## iPrOH adsorbed on bare monoclinic ZrO2(-111), coverage 0.75 × 10¹⁴ cm⁻², molecular state
r²SCAN+rVV10 results
adsorbate binding energy E_b (more negative = stronger binding): -1.56 eV

## COS on the 2×1 Si(100) surface, each dimer half OH- and half H-terminated, with the OH ends all on one side of the row, coverage 0.85 × 10¹⁴ cm⁻², molecular state
rev-vdW-DF2//r²SCAN+rVV10 results
remark: not checked against measurements; at best metastable, as a reacted form is lower in r2SCAN+rVV10
adsorbate binding energy E_b (more negative = stronger binding): -0.23 eV

## MeOH adsorbed on fluorinated bixbyite Y2O3(111), with 3.1 bridging F per nm², coverage 0.52 × 10¹⁴ cm⁻², molecular state
ωB97M-V//r²SCAN+rVV10 results
remark: not checked against measurements
adsorbate binding energy E_b (more negative = stronger binding): -1.17 eV

## MgCp2 adsorbed on α-cristobalite SiO2(101) with 4.9 single silanols per nm², coverage 0.61 per nm², intact
rev-vdW-DF2//r²SCAN+rVV10 results
remark: the same calculation in r2SCAN+rVV10 missed its lab check; partly dissociated, with a bond stretched by over 18%
adsorbate binding energy E_b (more negative = stronger binding): -0.74 eV

## ZrCp(NMe2)3 adsorbed on fluorinated monoclinic HfO2(001), with 7.6 bridging F per nm², coverage 0.95 per nm², intact
rev-vdW-DF2//r²SCAN+rVV10 results
remark: not checked against measurements; one of several forms of this termination; the surface is metastable, as it has a lower form
adsorbate binding energy E_b (more negative = stronger binding): -1.86 eV

## PH3 on amorphous Al2O3 with 7.2 OH/nm², coverage 0.90 × 10¹⁴ cm⁻², molecular state
RPA+rSE@PBEsol//r²SCAN+rVV10 results
remark: not checked against measurements; one small patch, and a learned potential made the glass; the surface is metastable, as it has a lower form
adsorbate binding energy E_b (more negative = stronger binding): -0.49 eV

## acetic acid adsorbed on hydroxylated rutile SnO2(110), with 4.7 terminal OH and 4.7 bridging OH per nm², coverage 0.78 per nm², intact
HSE06-D3//r²SCAN+rVV10 results
remark: not checked against measurements; depends on the slab's thickness
adsorbate binding energy E_b (more negative = stronger binding): -0.83 eV

## TiCl4 adsorption complex on clean Ni(111), coverage 1.20 × 10¹⁴ cm⁻², molecular state
r²SCAN+rVV10 results
remark: this method missed its lab check; at best metastable, as a reacted form is lower in r2SCAN+rVV10
adsorbate binding energy E_b (more negative = stronger binding): -2.69 eV

## clean AlN(10-10) with adsorbed AlCl3, coverage 1.08 × 10¹⁴ cm⁻², molecular state
RPA@PBEsol//r²SCAN+rVV10 results
remark: not checked against measurements; counts from the monomer, though the vapour can be largely dimers; at best metastable, as a reacted form is lower in r2SCAN+rVV10
adsorbate binding energy E_b (more negative = stronger binding): -3.81 eV

## H2O/H:4H-SiC(0001), with each top-layer Si bonded to a single H, coverage 1.02 × 10¹⁴ cm⁻², molecular state
HSE06-D3//r²SCAN+rVV10 results
remark: not checked against measurements
adsorbate binding energy E_b (more negative = stronger binding): -0.12 eV

## acetic acid adsorbed on chlorinated rutile TiO2(110), with 2.6 terminal Cl and 2.6 bridging Cl per nm², coverage 0.87 × 10¹⁴ cm⁻², molecular state
rev-vdW-DF2//r²SCAN+rVV10 results
remark: not checked against measurements; depends on the slab's thickness
adsorbate binding energy E_b (more negative = stronger binding): -1.45 eV

## SiH3N(CH3)2 adsorbed on Si-terminated HfSi(210) (axes b < c < a)
rev-vdW-DF2 results
remark: this method missed its lab check
adsorption energy ΔE_ads (exothermic negative): -1.79 eV
formation energy (gas-phase reference states: CH4, NH3, SiH4, H2): -0.17 eV

## acetic acid adsorbed on β-Si3N4(0001) with 6.0 OH and 6.0 NH per nm², coverage 0.67 × 10¹⁴ cm⁻², molecular state
RPBE-D3//r²SCAN+rVV10 results
remark: not checked against measurements; the surface is metastable, as it has a lower form
adsorbate binding energy E_b (more negative = stronger binding): -0.64 eV

## SiH4 on a (2×2)-O overlayer at fcc hollows on Pt(111), θ_O = 1/4 ML, coverage 0.94 × 10¹⁴ cm⁻², molecular state
r²SCAN+rVV10 results
remark: not checked against measurements; at best metastable, as a reacted form is lower in r2SCAN+rVV10
adsorbate binding energy E_b (more negative = stronger binding): -0.32 eV

## SiH2I2 adsorbed on Si-terminated tetragonal MoSi2(112) precovered with 12.1 O per nm², 1.24 nm² cell
RPBE//rev-vdW-DF2 results
remark: the same calculation in rev-vdW-DF2 missed its lab check on clean surfaces; the surface itself rearranges; the layer has a lower arrangement that the search missed; may include a further rebuilding of the surface
adsorption energy ΔE_ads (exothermic negative): 0.22 eV

## SiH3Cl adsorbed on Ir(111)
RPBE//rev-vdW-DF2 results
remark: the same calculation in rev-vdW-DF2 missed its lab check; some starts fell apart, so it may be short-lived
adsorption energy ΔE_ads (exothermic negative): 0.32 eV
formation energy taking SiH4(g), HCl(g) and H2(g) as reference states: -0.36 eV

## ZrCl4 adsorption complex on clean Ti(0001), coverage 0.84 × 10¹⁴ cm⁻², molecular state
rev-vdW-DF2 results
remark: the same calculation in r2SCAN+rVV10 missed its lab check; the program warned about an electronic state; partly dissociated, with a bond stretched by over 18%; may include a change of the slab's magnetic state; at best metastable, as a reacted form is lower in r2SCAN+rVV10
adsorbate binding energy E_b (more negative = stronger binding): -5.00 eV

## Rh(211) with adsorbed SiCl4
RPBE//rev-vdW-DF2 results
remark: the same calculation in rev-vdW-DF2 missed its lab check
adsorption energy ΔE_ads (exothermic negative): 0.25 eV
formation energy taking HCl(g), SiH4(g) and H2(g) as reference states: -2.50 eV

## CoCp2 adsorbed on bare amorphous InGaZnO4, coverage 0.86 × 10¹⁴ cm⁻², molecular state
RPBE-D3//r²SCAN+rVV10 results
remark: not checked against measurements; the gap nearly closes, so it's sensitive to the cell and method; one small patch, and a learned potential made the glass
adsorbate binding energy E_b (more negative = stronger binding): -1.46 eV

## Ti(NMe2)4 adsorbed on Mo(110), with half a layer of O in threefold hollows (2×1), coverage 0.89 × 10¹⁴ cm⁻², molecular state
rev-vdW-DF2 results
remark: not checked against measurements; at best metastable, as a reacted form is lower in r2SCAN+rVV10
adsorbate binding energy E_b (more negative = stronger binding): -1.72 eV

## SiMe3(NHSiMe3) adsorbed on bare RuO2(110), coverage 0.85 × 10¹⁴ cm⁻², molecular state
r²SCAN+rVV10 results
remark: this method missed its lab check; the slab's magnetism is unchecked; the slab's magnetism is probably much exaggerated
adsorbate binding energy E_b (more negative = stronger binding): -2.36 eV

## N2O adsorbed on bare Ru(0001), coverage 0.99 per nm², intact
vdW-DF2 results
remark: the same calculation in r2SCAN+rVV10 missed its lab check; at best metastable, as a reacted form is lower in r2SCAN+rVV10
adsorbate binding energy E_b (more negative = stronger binding): -0.55 eV

## SiHI3 on the Si/Ti-terminated C54 TiSi2(131) surface (a < b < c setting)
r²SCAN+rVV10//rev-vdW-DF2 results
remark: the same calculation in rev-vdW-DF2 missed its lab check; an adsorbate has partly split; some starts fell apart, so it may be short-lived
adsorption energy ΔE_ads (exothermic negative): -2.51 eV
formation energy taking HI(g), SiH4(g) and H2(g) as reference states: -4.61 eV

## HF adsorbed on Cu(100), with half a layer of Cl in fourfold hollows (c(2×2)), coverage 0.99 × 10¹⁴ cm⁻², molecular state
r²SCAN+rVV10 results
remark: not checked against measurements
adsorbate binding energy E_b (more negative = stronger binding): -0.17 eV